| crystal | symmetry | method | heat of formation [eV per atom] |
|---|---|---|---|
| DyHf₄N₆ | C2/m, monoclinic | r2SCAN | -1.85 |
| silver metagermanate (Ag₂GeO₃) | P2₁2₁2₁, orthorhombic | HSE06 | -0.89 |
| YNi₄Zn₈ | I4/mmm, tetragonal | r2SCAN | -0.31 |
| NaNi₂Se₂ | P3̄m1, trigonal | r2SCAN | -0.54 |
| TiS₅ | Cmcm, orthorhombic | rev-vdW-DF2 | -0.66 |
| Cd₂In₂O₅ | R3m, rhombohedral | r2SCAN | -1.50 |
| Gd3YV4O16 | C222 | r2SCAN+U | -3.19 |
| FeCoSi | Pnma | PBEsol | -0.45 |